CrWN2 (R3m), (11-20) surface, 7.1 Å film; r2SCAN meta-GGA (remark: not the ground state); net magnetization: 0.80 μB/atom
Ni2Co5Ru3 (Amm2); DFT (PBEsol); net magnetization: 0.62 μB/atom
(100) HfO8TiV2 surface (Cmmm), 9.7-Å-thick slab; BEEF-vdW; net magnetization: 0.17 μB/atom
F2NiPd (R-3m); r2SCAN-L; net magnetization: 0.48 μB/atom
Hf3Mn2Fe (P4/mmm); vdW-DF2; net magnetization: 0.15 μB/atom
(100) FeLaSi2 surface (Cmcm), 8.2-Å-thick slab; DFT (PBEsol); net magnetization: 0.19 μB/atom
hexagonal CsVCl3 (P63/mmc), (11-20) surface, 7.2 Å film; r2SCAN meta-GGA (remark: not the ground state); net magnetization: 0.60 μB/atom
(11-20) Co3Cu3Ni surface (R3m), 6.2-Å-thick slab; r2SCAN meta-GGA; net magnetization: 0.92 μB/atom
Co8Ru (I4/mmm); DFT (PBEsol); net magnetization: 1.38 μB/atom
Ca4CoMg2Rh3 (C2); HSE06 hybrid DFT; net magnetization: 0.18 μB/atom
MoO5Rh (Pmma); DFT-LDA; net magnetization: 0.00 μB/atom
(101) Al5Co4Ru surface (P4/mmm), 11.2-Å-thick slab; DFT (PBEsol); net magnetization: 0.18 μB/atom
(010) Co4NiPt3 surface (Immm), 5.6-Å-thick slab; DFT (PBEsol); net magnetization: 1.18 μB/atom
FeNiSe4 (C2/m), nanosheet, 2 ML; rVV10; net magnetization: 0.25 μB/atom
CoPt3 (R-3m), (11-20) surface, 5.4 Å film; HSE06 hybrid DFT; net magnetization: 0.92 μB/atom
(010) CoCrP surface (Pnma), 3.5-Å-thick slab; r2SCAN meta-GGA; net magnetization: 1.22 μB/atom
Ni4Pd, (100) slab, thickness ≈ 7 Å, indexed as {211} in the underlying cubic cell; N12; net magnetization: 0.56 μB/atom
Hf2WTiO8 (Cmm2); DFT (PBEsol); net magnetization: 0.17 μB/atom
FeSbTe (Pnma); DFT (PBEsol) (remark: not the ground state); net magnetization: 0.78 μB/atom
Mn5Fe2Ni3 (P4/mmm), (110) surface, 8.0 Å film; DFT (PBEsol) (remark: doubtful); net magnetization: 1.64 μB/atom
Hf6MnP2 (P-62m); DFT (PBEsol); net magnetization: 0.12 μB/atom
(001) Fe3Pt4Ti2 surface (C2/m), 7.7-Å-thick slab; DFT (PBEsol); net magnetization: 0.95 μB/atom
Fe4Zn3 (I4/mmm); DFT (PBEsol); net magnetization: 1.12 μB/atom
(100) IrSi3U surface (I4mm), 8.2-Å-thick slab; PBEsol+D3(BJ); net magnetization: 0.44 μB/atom
Cu4Ga2MnTi (P4/mmm); GAM; net magnetization: 0.53 μB/atom
FeLa2O6Sn (R-3); DFT (PBEsol) (remark: not the ground state); net magnetization: 0.40 μB/atom
B4Fe10GaGe (I422); MVS; net magnetization: 1.54 μB/atom
cesium plutonyl chloride (Cs2PuO2Cl4) (C2/m); PBEsol+SOC; net magnetization: 0.18 μB/atom
Cd2Cu9Pr (P4/mbm); r2SCAN meta-GGA; net magnetization: 0.20 μB/atom
(001) O5TiV2 surface (Cmcm), 4.9-Å-thick slab; r2SCAN+D3(BJ)-ATM; net magnetization: 0.50 μB/atom
MnCu2Ni (P4/mmm); r2SCAN meta-GGA; net magnetization: 1.20 μB/atom
(100) FeNiPt2 surface (I-4m2), 3.7-Å-thick slab; DFT (PBEsol); net magnetization: 1.18 μB/atom